{"formula": "Ni5GaAl2", "sg": "No. 65", "case": "(110) surface plane, no spin", "xc": "r2SCAN", "work function [eV]": 4.75}